Simulation summary

TbPtSb (F-43m); PBE (remark: 4f moments left out); net spin moment: 0.00 μ_B/atom
I2O12Pd3 (C2, no. 5); r2SCAN+rVV10; net spin moment: 0.00 μ_B/atom
AlGeW8 (Cmmm, no. 65); PBE; net spin moment: 0.00 μ_B/atom
KOH·4H2O (Amm2, no. 38); r2SCAN+rVV10; net spin moment: 0.00 μ_B/atom